At the r2SCAN+rVV10 level, a NiSb2(110) [Pnnm]/InGaN2(010) [Pmc2_1] [wurtzite (10-10)] junction shows a minimum atom–atom distance between film and substrate of 2.01 Å and an interface dipole Δ of 0.40 eV.
According to r2SCAN+rVV10, a FeF2(110) [P4_2/mnm]/SiO2(100) [P4_12_12] junction has a minimum atom–atom distance between film and substrate of 1.64 Å.
At the r2SCAN+rVV10 level, I41/amd Zr9S2(001) on P63mc CdS(11-20) shows a minimum atom–atom distance between film and substrate of 2.52 Å and an interface dipole Δ of -0.79 eV.
According to r2SCAN+rVV10, an YGa2(11-20) [P6/mmm]/V2MoO8(010) [Cmm2] junction has a minimum atom–atom distance between film and substrate of 2.23 Å and an interface dipole Δ of -1.62 eV.
At the r2SCAN+rVV10 level, a RuAl(110) [Pm-3m]/MoO3(100) [Pnma] junction shows a minimum atom–atom distance between film and substrate of 1.81 Å and an interface dipole Δ of -1.75 eV.
According to r2SCAN+rVV10, P6/mmm YSi2(11-20) on P-3m1 TiS2(0001) has a minimum atom–atom distance between film and substrate of 2.78 Å and an interface dipole Δ of -2.15 eV.
At the r2SCAN+rVV10 level, Fm-3m Cu(100) on Fm-3m CaTe(100) shows a minimum atom–atom distance between film and substrate of 2.65 Å and an interface dipole Δ of 1.38 eV.
According to r2SCAN+rVV10, a VTc(110) [Pm-3m]/Si2CN4(100) [Aea2] junction has a minimum atom–atom distance between film and substrate of 2.05 Å and an interface dipole Δ of -0.10 eV.